Calculated properties

Q: What does DFT (PBEsol) give for a neutral thallium vacancy defect (v_{Tl}) (site 1 of 2) in NaTl3Br4 (space group Cmmm) (32-atom host supercell, chemical potentials taken from the elemental phases)?
A: The ΔEf is 1.40 eV.

Task: estimate the r2SCAN+SOC result for a neutral selenium vacancy defect (v_{Se}) (site 1 of 8) in ordered Cd0.625Zn0.375Se (space group P3m1) (48-atom host supercell, chemical potentials taken from the elemental phases) (remark: doubtful: it includes the strain energy of another functional's geometry).
Answer: ΔEf 3.00 eV